Simulation summary

r²SCAN predicts that orthorhombic Fe1 N2 in Pnnm has a cell volume per atom of 8 Å³/atom. HSEsol predicts that Cd8Al8Sb8Te7Se in P1 has a calculated band gap in the presence of spin-orbit coupling of 1.54 eV, a density of 5.18 g/cc and a formation energy with respect to competing phases of 14 meV atom⁻¹. r2SCAN+U predicts that Lu24Cu7VO48 in P1 has a cell volume per atom of 12 Å³/atom. r²SCAN predicts that a (021) slab of monoclinic Mg1 O8 Zn7 in Cm has a surface energy per unit area of 1.2 J m-2. r²SCAN gives orthorhombic Au1 Ba1 Si3 Sr1 in Fmmm a rigidity modulus of 47 GPa and a Young's modulus of 115 GPa. GGA-PBEsol predicts that tetragonal Os2 Ta1 in I4_1/amd has a density of 20.57 g/cc, a formation energy with respect to competing phases of 14 meV atom⁻¹ and a total density of states (TDOS) at E_F of 0.72 per eV per atom. r2SCAN+rVV10 gives hexagonal Al1 Te1 in P6_3/mmc an incompressibility of 25 GPa. r2SCAN+rVV10 gives a (100) slab of monoclinic Cd2 P3 Sb1 Sn2 in C2 a surface energy per unit area of 0.7 J m-2. r2SCAN+rVV10 gives Bi3InTe6 in R3m an E_form of -0.3 eV/atom. r²SCAN gives monoclinic B2 Pb1 Se4 in P2_1/c an E_form of -0.3 eV/atom. r²SCAN gives MAX-phase V2GeC an E_form of -0.5 eV/atom. r²SCAN gives orthorhombic Ge2 Ni1 Y1 in Cmcm a cell volume per atom of 18 Å³/atom. r²SCAN gives a (111) slab of monoclinic La2 Mg1 O6 Sn1 in P2_1/c a VBM depth below vacuum of 6.2 eV. r2SCAN+rVV10 predicts that cubic Mn1 Rh3 in Pm-3m has a density of 11.13 g/cc, a formation energy with respect to competing phases of 7 meV atom⁻¹, an atomisation energy per atom of 5.45 eV/atom and a total density of states (TDOS) at E_F of 1.00 per eV per atom. r²SCAN gives monoclinic Bi2 Gd3 O8 in Cm a cell volume per atom of 16 Å³/atom. r²SCAN predicts that tetragonal Ga1 Mn1 Ni2 in I4/mmm has a density of 8.38 g/cc, a formation energy with respect to competing phases of -38 meV atom⁻¹, an atomisation energy per atom of 4.22 eV/atom and a total density of states (TDOS) at E_F of 0.35 per eV per atom. In the lab, Ga1 Mn1 Ni2 (L21, Fm-3m) shows a density of 8.13 g/cm³ (293 K, X-ray density from cell 5.827 A, X-ray diffraction). r²SCAN gives chalcopyrite CuGaSe2 an E_form of -0.6 eV/atom. Experimentally, it has a formation enthalpy of -316.6 kJ/mol. r2SCAN with spin-orbit coupling, by independent particles and with the shift to HSE06's gap gives BiVO4 in Pbcn (gap: HSE06, wavelength: 589, thickness: 500) a polarization-dependent absorption edge shift including spin-orbit effects of 0.02 eV, a linear absorption coefficient at a wavelength of 589 nm including spin-orbit effects of 0 per μm, an upper limit of solar power conversion efficiency (PCE) for a 500 nm film with SOC included of 1.0 %, an ε_∞ (IPA+SOC) of 5.78 and an Abbe number including spin–orbit coupling of 14.4. r2SCAN+rVV10 predicts that tetragonal Pb1 Sn1 Te2 in P4/mmm has an elongation ratio of the Wulff shape of 1, a flatness of the equilibrium crystal shape of 1, a dominant facet family's share of the equilibrium crystal shape (ECS) area of 27 %, an average surface energy of the equilibrium crystal shape of 0.37 J m-2, a 5 nm particle formation energy of -0.282 eV/atom and a sphericity of the Wulff shape of 0.94. r²SCAN gives triclinic Bi2 Mg4 O9 in P1 (ISPIN = 1) an E_form of -2.0 eV/atom. derived from HSE06, and from the study of doping limits (r2SCAN, against HSE06's band edges) predicts that orthorhombic Cd2 Mg1 Se3 in Imm2 has a separation of the n-type and p-type Fermi-level pinning energies of 2.72 eV. r²SCAN predicts that monoclinic Al19 Mn8 in Cm (ISPIN = 1) has an E_form of -0.1 eV/atom. r²SCAN gives trigonal O6 Ru2 Zn1 in P321 a magnetic moment of 0.0 μB/atom. r2SCAN+rVV10 predicts that a (001) slab of monoclinic As24 Cd11 Mo1 in P2 has a surface energy per unit area of 0.6 J m-2.